DFT results

A neutral vacant Pt site (next to 11 Pt and 1 Te) in Pt8Te (I4/mmm, no. 139) (27-atom host supercell, Pt-rich regime) was studied in r2SCAN meta-GGA, where its formation energy equals 0.5 eV.
Within r2SCAN meta-GGA, a neutral vacant Mg site (site 1 of 3) in Mg3CdZn3O7 (R3m, no. 160) (42-atom supercell, elemental reference states) is found to have a formation energy of 8.9 eV.
Within r2SCAN meta-GGA, a neutral vacant Al site (site 1 of 3) in MgY2Pd3Al4 (P-4m2, no. 115) (30-atom supercell, elemental reference states) is found to have a formation energy of 1.9 eV.
Within DFT (PBEsol), a neutral vacant O site (next to 1 Ir) in Ba3CaIr2O9 (P-3m1, no. 164) (30-atom supercell, elemental reference states) (remark: doubtful) is found to have a formation energy of 3.2 eV.
Within r2SCAN-L, a neutral Ru antisite on the Ga site in ZrRuPdGa (I-4m2, no. 119) (32-atom supercell, elemental reference states) (remark: doubtful: it includes the strain energy of another functional's geometry) is found to have a formation energy of 1.7 eV.
A neutral vacant Cu site in NbPtCu (P-6m2, no. 187) (36-atom supercell, elemental reference states) was studied in DFT (PBEsol) (remark: doubtful), where its formation energy equals 1.5 eV.
A neutral Mn antisite on the Bi site in CaMn2Bi2 (P-3m1, no. 164) (30-atom supercell, elemental reference states) was studied in MACE-MPA-0 (machine-learned potential), where its formation energy equals 2.7 eV.
A neutral vacant Zn site (site 1 of 5) in MgZn5S2Se4 (Cm, no. 8) (24-atom supercell, elemental reference states) was studied in rev-vdW-DF2 (remark: doubtful: it includes the strain energy of another functional's geometry), where its formation energy equals 3.4 eV.
A neutral vacant Zr site in ZrAuCu4 (F-43m, no. 216) (24-atom supercell, elemental reference states) was studied in r2SCAN meta-GGA, where its formation energy equals 3.3 eV.
A neutral vacant Zn site (site 2 of 2) in TiVZn6 (P-6m2, no. 187) (24-atom supercell, elemental reference states) was studied in HSE06 hybrid DFT (remark: doubtful: it includes the strain energy of another functional's geometry), where its formation energy equals -0.6 eV.
A neutral Mg vacancy (site 2 of 2) in Mg2CdZnO4 (P4/mmm) (32-atom cell, from the pure elements) was studied in DFT-LDA (remark: doubtful: it includes the strain energy of another functional's geometry), where its formation energy equals 7.1 eV.
A neutral vacant Nb site (site 2 of 2) in TaNb2VN4 (P3m1, no. 156) (32-atom supercell, elemental reference states) was studied in r2SCAN meta-GGA, where its formation energy equals 3.9 eV.
Within r2SCAN+SOC, a neutral Sc antisite on the In site (4-fold site) in ScIn2S4 (Imma, no. 74) (28-atom supercell, elemental reference states) is found to have a formation energy of -2.9 eV.
A neutral vacant Pd site in LiLuPdGe (F-43m, no. 216) (32-atom supercell, elemental reference states) was studied in SOGGA, where its formation energy equals 2.0 eV.
A neutral B-on-As antisite (site 1 of 2) in B3N2As (P3m1) (48-atom cell, from the pure elements) was studied in r2SCAN meta-GGA, where its formation energy equals -3.1 eV.
Within revTPSS, a neutral vacant P site (site 6 of 6) in In3GaAl2P6 (Pm, no. 6) (24-atom supercell, elemental reference states) (remark: doubtful: it includes the strain energy of another functional's geometry) is found to have a formation energy of 3.4 eV.
Within DFT (PBEsol), a neutral vacant Ge site (site 1 of 3) in La2Pd3Ge5 (C2/c, no. 15) (40-atom supercell, elemental reference states) is found to have a formation energy of 1.5 eV.
Within DFT (PBEsol), the neutral H interstitial in wurtzite CdTe (36-atom host supercell, Te-rich regime) (remark: doubtful) is found to have a formation energy of 1.7 eV.
Within PET-OMat-S (machine-learned potential), a neutral vacant Cu site in CoNiCuAl2 (P3m1, no. 156) (30-atom supercell, elemental reference states) is found to have a formation energy of 1.7 eV.
A neutral vacant Bi site (5-fold site) in RhPt2Bi4 (C2/m, no. 12) (28-atom supercell, elemental reference states) was studied in r2SCAN meta-GGA, where its formation energy equals 2.1 eV.
Within DFT-LDA, a neutral vacant Al site (next to 6 Al, 2 Nb and 4 Ti) in Ti3Nb3Al10 (Cmmm, no. 65) (32-atom supercell, elemental reference states) (remark: doubtful: it includes the strain energy of another functional's geometry) is found to have a formation energy of 2.6 eV.
A neutral vacant S site (site 6 of 6) in CdZn7S6Te2 (P3m1, no. 156) (48-atom supercell, elemental reference states) was studied in HSE06 hybrid DFT, where its formation energy equals 3.9 eV.
A neutral vacant Ni site (site 3 of 4) in TaFe2Ni9 (P4/mmm, no. 123) (48-atom supercell, elemental reference states) was studied in SevenNet-0 (machine-learned potential), where its formation energy equals 1.3 eV.
A neutral In-on-Sn antisite (5-fold site) in Ba2In4GeSn3 (P-4m2) (30-atom cell, from the pure elements) was studied in HSE06 hybrid DFT (remark: doubtful: it includes the strain energy of another functional's geometry), where its formation energy equals -0.1 eV.